RbI$_3$ (I4/mmm) by GGA-PBEsol → D$_{calc}$ 4.739 g/cc, average nearest-neighbor distance 3.350 Å, a-axis lattice constant 4.737 Å, lattice parameter c 14.56 Å, average nearest-neighbor distance at the 4-coordinate I site 3.350 Å